Pm-3m Ti3AlC(100) on Pmn21 WTe2(001)
functional: r2SCAN+rVV10
work of separation: 1.04 J/m²
shortest distance across: 2.83 Å
contact potential: -1.10 eV

Al(111) contact on ZrSe2(0001)
functional: r2SCAN+rVV10 with HSE06 band edges
remark: this method failed a lab check: a barrier's change between two metals on one substrate
electron barrier: 0.151 eV
hole barrier: 0.694 eV

AuIn2 in Fm-3m
functional: r2SCAN
bulk modulus: 68 GPa

P63/mmc MgMoN2(0001) on P42/mnm MgF2(110)
functional: r2SCAN+rVV10 with HSE06 band edges
valence offset (film less substrate): 8.23 eV
conduction offset (film less substrate): -0.127 eV

NbSe2(0001) covered by Ag(111)
functional: r2SCAN+rVV10
work of separation: 1.22 J/m²
shortest distance across: 2.64 Å
contact potential: -1.29 eV

Ag(001)/TaN(10−10) (tungsten carbide type) stack
functional: r2SCAN+rVV10
work of separation: 1.39 J/m²
work of adhesion (at most twice the metal's surface energy): 1.39 J/m²
contact angle: 85.6 degrees
spacing: 2.24 Å

CaZnF4(112) covered by YI3(0001)
functional: r2SCAN+rVV10
work of separation: 0.228 J/m²
shortest distance across: 3.12 Å
interface dipole: -0.484 eV

PrScO3(100)/AlP(110) interface
functional: r2SCAN+rVV10 with HSE06 band edges
remark: 4f levels left out
valence offset (film less substrate): -2.16 eV
conduction offset (film less substrate): 1.64 eV

Pm-3m ScPd3(100) on Pmc21 InGaN2(100) [wurtzite (11-20)]
functional: r2SCAN+rVV10
remark: this method failed a lab check: work of separation
work of separation: 3.39 J/m²

LaNi2(111) covered by Zr2Ni(110)
functional: r2SCAN+rVV10
shortest distance across: 2.47 Å
contact potential: 0.155 eV

Pd(001)/Hf-terminated orthorhombic perovskite-type SrHfO3(101) stack
functional: r2SCAN+rVV10
spacing: 2.10 Å

InGaAs2(110)–Ga interface
functional: r2SCAN with HSE06 band edges
remark: this method failed a lab check: a barrier's change between two contacts on one III–V crystal; this method failed a lab check: a barrier's change between two nitrides or other such compounds on Si or Ge
electron barrier: 0.137 eV
hole barrier: 0.382 eV

KAgO(101) covered by Al(111)
functional: r2SCAN+rVV10
remark: this method failed a lab check: work of separation
work of separation: 1.20 J/m²

Zn2MgS3 in Cmc21
functional: HSE06 with spin-orbit coupling where it matters, at 300 K
density-of-states mass of the electrons in HSE06: 0.23 mₑ

HfSi(210) contact on trigonal SiO2(10-10)
functional: r2SCAN+rVV10 with HSE06 band edges
remark: this method failed a lab check: a barrier's change between two metals on one substrate
electron barrier: 2.82 eV
hole barrier: 5.04 eV

Im-3m Li(100) on P-3m1 Ni2In3(01-11)
functional: r2SCAN+rVV10
work of separation: 1.71 J/m²
shortest distance across: 2.41 Å
contact potential: -1.22 eV